1. low-density a-InGaZnO₄ model with ρ = 4.75 g·cm⁻³, O atom (neighbours Ga at 1.84 Å (which has 4 O), Ga at 1.90 Å (4 O), In at 2.11 Å (4 O); 2.3 Å from the defect) at an O vacancy (charge +2; the missing O was bonded to 1 In and 2 Ga; nearest metals In at 2.5 Å, Ga at 2.6 Å, Ga at 2.8 Å, Zn at 3.3 Å and Zn at 3.3 Å), 1 eV broadening, energies calibrated against the measured ZnO peak: LAK with a full core hole on r²SCAN geometries (remark: such values missed their lab check; a learned potential made the glass) O K-edge absorption threshold (taken at a cross-section of 0.25 Mb) 531.87 eV, spectral centroid E_c of the oxygen K-edge absorption in the range 528 to 548 eV 538.59 eV, 1st peak energy in O K-XANES (of 3 peaks) 533.8 eV, photon energy of O K-edge absorption peak 2 of 3 535.4 eV, O K-edge photoabsorption peak location (no. 3 of 3) 538.6 eV